First-principles data

An O atom (neighbours In at 2.07 Å (which has 4 O), Zn at 2.12 Å (4 O), In at 2.14 Å (5 O), In at 2.18 Å (5 O); 2.53 Å from the defect) at an O vacancy holding one H (charge +1; as H on metal; the missing O was bonded to 1 In, 1 Ga and 1 Zn; nearest metals Ga at 1.7 Å, Zn at 2.0 Å, In at 2.3 Å, Ga at 2.8 Å and Ga at 3.3 Å) in underdense amorphous InGaZnO4 of density 5.53 g/cm³ was studied in r2SCAN (remark: such values missed their lab check; a learned potential made the glass; includes a lasting rearrangement of the glass), where its ¹⁷O NMR quadrupolar coupling parameter C_Q equals -3.48 MHz and its EFG asymmetry parameter η equals 0.81.